DFT results

compound & theory & remark & reaction enthalpy at 298 K [eV] \\
\hline
the reaction MoCl4(g) + 4 HI(g) → Mo(s) + 2 I2(g) + 4 HCl(g) & ωB97M-V with measured sublimation enthalpies & this method missed its lab check & -0.20 \\
reaction Ru(C2H5)Cp(CO)2(g) + 16 N2O(g) → Ru(s) + 9 CO2(g) + 5 H2(g) + 16 N2(g) & ωB97M-V with measured sublimation enthalpies & this method missed its lab check & -48.87 \\
Rh(CH$_2$CHCH$_2$)$_3$(g) + 18 H$_2$O(g) → Rh(s) + 9 CO$_2$(g) + (51/2) H$_2$(g) & ωB97M-V with measured sublimation enthalpies & this method missed its lab check & 5.95 \\